Compound, Space group, System, Functional, Remark, Result
SiO2 (amorphous), -, "reaction Si-O + HCl → Si-Cl + H-O of one molecule with one Si-O bond, breaking one 1.62 Å bond, chosen for its low saddle-point energy, between an attacked Si with 4 O ligands and a leaving O linking 2 Si at an angle of 128°", r2SCAN+rVV10, "barely checked against measurements; a learned potential made the glass; probably about 0.2 eV too low, to judge by coupled cluster on molecules; the highest of 2 saddles; a higher saddle may lie on the way", barrier height ΔE‡ relative to the infinitely separated molecule and glass 0.68 eV; energy barrier relative to the most stable pre-reaction complex at the bond 1.02 eV
Σ3 (55-1)_1/(117)_2 ATGB (rotation axis [1-10]) in diamond-cubic C, -, -, r2SCAN meta-GGA, not checked against measurements; the boundary was relaxed in a higher electronic state, excess energy of the grain boundary per unit area 3.036 J/m2; excess volume per unit area 0.21 Å
*Al(CH3)2Cl → *Al(CH3)Cl + *CH3 on the Al-terminated (110) facet of Al3Ta, -, -, rev-vdW-DF2, this method missed its lab check; the saddle has no imaginary mode on a rigid slab, "forward barrier E_a,fwd, referenced to the adsorbed reactant 0.43 eV; transition-state energy referenced to the vapour-phase reactant -1.08 eV"
clean (111) surface of copper, -, "surface Cu atom (bonded to 9 Cu, and to Hf of the adsorbate; 0.1 Å below the adsorbate-free surface's top heavy atom) beside the adsorbed product of the step HfCl4 → HfCl3* + Cl*, surface concentration Γ = 1.14 nm⁻²", r2SCAN+rVV10, the product may have lower forms, smallest bond length d(Cu–Cu) 2.43 Å; maximum bond distance r_max(Cu–Cu) 2.50 Å; substrate–adsorbate bond distance d(Cu–Hf) 2.48 Å
AlN(10-10) (clean surface), -, "C atom (in C3H7O; bonded to H, O and 2 C) of reacted iPrOH (split into C3H7O (on Al) and H (on N)), surface concentration Γ = 1.08 nm⁻²", r2SCAN ΔSCF on r2SCAN+rVV10 geometries, "its lab check passed, but had no case like this; other products may be lower", C 1s XPS peak position on a binding-energy scale zeroed at the adsorbate-free surface's vacuum level and calibrated with one measured line 290.91 eV
"amorphous multicomponent oxide with In, Ga and Zn cations in a mole ratio of 1:1:4", -, "O atom (bonded to 1 Ga and 3 Zn; 3.63 Å from the defect) at interstitial H (charge +1; as a hydroxyl; nearest metals Zn at 2.5 Å, Zn at 2.5 Å, Zn at 2.6 Å, Zn at 2.7 Å and Ga at 3.2 Å)", LAK on r2SCAN geometries, such values missed their lab check; a learned potential made the glass, oxygen-17 quadrupolar coupling C_Q 1.90 MHz
wurtzite-structure ZnO with 25% of its cation sites occupied by Be, -, "(0001) film, -2% biaxial strain, one Zn36Be12O48 SQS", r2SCAN+rVV10, -, density ρ 5.558 g/cm3; effective frequency of polar phonons polarised perpendicular to c 476 1/cm; effective polar phonon frequency along the c axis 426 1/cm
the Σ89 (850)[001] symmetric tilt grain boundary in fcc Rh, -, -, RPBE, the same calculation in r2SCAN missed its lab check, excess energy of the grain boundary per unit area 1.443 J/m2
gas-phase Ti(O)H fragmenting into TiH and atomic oxygen, -, -, PBE0-D3(BJ)//ωB97X-D3(BJ), not checked against measurements, BDE(0 K) 6.75 eV
gas-phase dissociative electron attachment e⁻ + Hf(OMe)4 → Hf(OMe)3 + OCH3⁻, -, -, ωB97M-V//ωB97X-D3(BJ), not checked against measurements, 0 K thermochemical threshold energy 3.62 eV
gas-phase dissociative electron attachment e⁻ + Al(dmae) → Al⁻ + dmae, -, dmae: 2-dimethylaminoethoxo, PBE0-D3(BJ)//ωB97X-D3(BJ), not checked against measurements, 0 K thermochemical threshold energy 4.51 eV
[CH3][N]1[Si]2[N]([CH3])[C]12[CH3] adsorbed on Ru(10-11), -, -, rev-vdW-DF2, a bond is so stretched that an adsorbate may be little more than its pieces, sum of net atomic Bader charges over the adsorbate 0.00 e; Δφ on adsorption at 0.93 nm² per adsorbate -1.24 eV; highest harmonic wavenumber of the adsorbate 3030 1/cm
gas-phase reaction Si(OMe)3(acac) → Si(OMe)3 + acac, -, acac: acetylacetonato, ωB97M-V//PBE0-D3(BJ), not checked against measurements, bond dissociation energy at 298 K (as an enthalpy) 440.4 kJ mol⁻¹; Gibbs free energy of reaction at 298 K and 1 bar 369 kJ mol⁻¹; Gibbs free energy of reaction at 500 K and 1 bar 322 kJ mol⁻¹; Gibbs free energy of reaction at 700 K and 1 bar 277 kJ mol⁻¹
H loss from Si2H6* to give SiH3SiH2* and H* on the Si-terminated (111) facet of C54-type TiSi2 already carrying 8.8 Si adatoms per nm², -, slab cell with a surface area of 1.36 nm², r2SCAN+rVV10//rev-vdW-DF2, the same calculation in rev-vdW-DF2 missed its lab check on clean surfaces' barriers; it binds differently on the clean surface, ΔE_TS relative to the clean surface (gas-phase reference for both) 1.03 eV
anatase TiO2 co-doped with 2 Mg and 4 Ta on Ti sites per 12 formula units, -, "most stable of the configurations tested, unstressed P-1 structure, axes as in ideal anatase with a ≤ b, single-domain constant-strain values at 0 K", r2SCAN+rVV10 with PBEsol's Born charges and ε∞, this method missed its lab check, average static permittivity ⟨ε_s⟩ 33.7; static dielectric constant along a 44.4; b-axis static dielectric constant 37.6; static dielectric tensor component ε_cc 19.2
hydroxylated rutile SnO2 (110) surface with terminal and bridging OH densities of 4.7 and 4.7 nm⁻² respectively, -, "reaction O-InMe2* + H2O → O-InMe(OH)* + CH4 (co-reactant's ligand exchange; following O-H* + InMe3 → O-InMe2* + CH4; the grafted In is bonded to one O and one OH of the surface), in-plane supercell area 1.29 nm²", RPBE//r2SCAN+rVV10, r2SCAN+rVV10 missed its lab check on barriers; a lower path may exist; sensitive to the slab's thickness, barrier height referenced to the adsorbed state 1.23 eV; TS energy vs. separated reactants 0.92 eV; activation energy of the reverse reaction starting from the adsorbed products 1.75 eV
wurtzite-structure AlN with 25% of its cation sites occupied by Sc, -, "0 GPa, Al36Sc12N48 quasirandom supercell, single configuration", DFT-LDA, -, √(C_33^D/ρ) 9.11 km/s
one Rh atom on defect-free freestanding single-layer 1T-ZrS2, -, relaxed adsorption geometry, r2SCAN+rVV10, this method missed its lab check, out-of-plane distance from the center plane of the sheet 2.02 Å
amorphous TiO2 with 4.1 OH per nm², -, "inhibitor layer of butanethiol (bound by BuSH + OH* → C4H9S* + H2O), 1.46 nm² cell", rev-vdW-DF2//r2SCAN+rVV10, r2SCAN+rVV10 missed its lab check on layers' densities and losses; one patch of a glass that a learned potential made, reaction energy per added molecule from 0 to 0.7 per nm² -0.13 eV; reaction energy per added molecule from 0.7 to 1.4 per nm² 0.12 eV; reaction energy per added molecule from 1.4 to 2 per nm² 0.04 eV
gas-phase reaction YCl2(OiPr) → YCl2 + OiPr, -, -, a collision-limit estimate on CCSD(T)//PBE0-D3(BJ), not checked against measurements, log10 of an upper bound on the high-pressure rate constant in s⁻¹ at 200 °C -37.5; log10 of an upper bound on the high-pressure rate constant in s⁻¹ at 300 °C -27.7; log10 of an upper bound on the high-pressure rate constant in s⁻¹ at 400 °C -20.8
single Ni_Si defect 6.1 Å beneath the Si-terminated CoSi2(111) surface, -, -, RPBE on rescaled rev-vdW-DF2 geometries, the same calculation in rev-vdW-DF2 missed its lab check on pure metals; the thin clean slab is slightly more stable with its upper planes slid, "substitution energy E_sub (Ni from FM bulk Ni, Si to bulk Si) 0.63 eV"
elemental silicon, -, "Hf_i, spin-polarized, total moment 3 μB at charge state +1 and 2 μB at charge state 0", HSE06 + one-dimensional multiphonon theory, "the spin is unsure; from an extrapolated curve; other routes probably dominate; such values missed their lab check badly, and real capture can be far faster", "direct NMP electron capture cross section, 300 K, charge state +1 8.1e-15 cm²; direct NMP electron capture cross section, 150 K, charge state +1 3.6e-15 cm²; direct NMP electron capture cross section, 450 K, charge state +1 1.6e-14 cm²; electron trapping coefficient at 300 K via direct multiphonon emission, trap charge state +1 prior to capture 1.7e-07 cm³/s; E_σ for electron capture near 300 K, initial charge state q = +1 0.04 eV"
wurtzite AlN with Zn on 8.33% of the cation sites and Si on 8.33% of the cation sites, -, "stress-free, one quasi-random Al40Zn4Si4N48 cell", DFT-LDA, the same calculation in HSE06 missed its lab check, theoretical VBM–CBM gap (counting any defect levels) 3.44 eV
D019 Al3Y, P63/mmc, r2SCAN structure, LAK + Boltzmann transport with a constant mean free path, not checked against measurements, "[ρ(B) − ρ(0)]/ρ(0) (orbital, B ⊥ J, mean of three axes, Bλ = 100 T nm) 2.6 %; [ρ(B) − ρ(0)]/ρ(0) (orbital, B ⊥ J, mean of three axes, Bλ = 1000 T nm) 58 %; orbital Δρ_∥/ρ_0 averaged over three axes at Bℓ = 100 T·nm 1.4 %; orbital Δρ_∥/ρ_0 averaged over three axes at Bℓ = 1000 T·nm 31 %"